{"formula": "TiLiNaTeO6", "sg": "No. 146", "xc": "PBEsol", "static dielectric constant": 13}
{"formula": "Al2CdS4", "sg": "No. 111", "xc": "r2SCAN", "static dielectric constant": 8}